Computed values

## non-crystalline In–Ga–Zn oxide with [In]:[Ga]:[Zn] = 1:2:1, Zn atom (bonded to 4 O; 3.90 Å from the defect) (the higher in coupling of 2 such) at an O vacancy (charge +2; the missing O was bonded to 1 In, 2 Ga and 1 Zn; nearest metals Ga at 2.4 Å, Zn at 2.5 Å, In at 2.5 Å, Ga at 2.8 Å and Ga at 3.6 Å)
r²SCAN results
remark: such values missed their lab check; a learned potential made the glass
⁶⁷Zn quadrupole coupling constant (C_Q): 22.8 MHz
quadrupole asymmetry parameter η: 0.81

## AlF2 adsorbed on Ir(111)
rev-vdW-DF2 results
remark: this method missed its lab check
formation energy E_f with respect to solid aluminum and gaseous HF and H2: -4.16 eV

## CH2CCH on Ru(0001)
RPBE//rev-vdW-DF2 results
remark: the same calculation in rev-vdW-DF2 missed its lab check
ΔE_form (ref. CH4(g) and H2(g)): 3.41 eV

## gaseous TaMeCl2⁻, doublet, anion of: dichloro(methyl)tantalum
ωB97X-D3(BJ) results
remark: a ground state's spin is unsure
R_Ta–C: 2.161 Å
shortest Ta–Cl bond length (central atom to ligand): 2.335 Å
center-to-ligand d_max(Ta–Cl): 2.383 Å
C-Ta-Cl bond angle (min.): 92 deg
widest C–Ta–Cl angle: 126 deg
Cl–Ta–Cl valence angle: 142 deg

## gas-phase reaction CH3CH2CH2N(CH3)CH3 → CH3N(CH2)CH3 + C2H5
a collision-limit estimate on r²SCAN-D4//PBE0-D3(BJ) with Lindemann falloff results
remark: not checked against measurements
decadic logarithm of the maximum rate coefficient in s⁻¹ at 300 °C in 100 Pa of N2: -6.3

## H at the Σ5 (310)[001] symmetric tilt grain boundary in bcc Mo, interstitial solute, 1.27×10¹⁴ atoms/cm²
r²SCAN results
minimum H-Mo distance: 2.00 Å
H solute Bader net charge: -0.45 e
extra boundary-normal displacement of the grains compared with the clean boundary (positive = expansion): 0.01 Å

## gas-phase dissociation MoEtCl → MoEt + Cl
CCSD(T)//ωB97X-D3(BJ) results
remark: not checked against measurements
BDE at 0 K: 4.43 eV

## Sc:ZrO2 in the antipolar Pbca phase, 6.25 cation% Sc, with compensating V_O on 1.56% of O sites, lattice-matched to the polar phase's (001) plane under -2% biaxial strain, own minimum-energy orientation, cation disorder from a single Zr30Sc2O63 SQS
r²SCAN results
remark: not checked against measurements
energy difference from the polar Pca2_1 film, E − E_film(Pca2_1): -36.4 meV per formula unit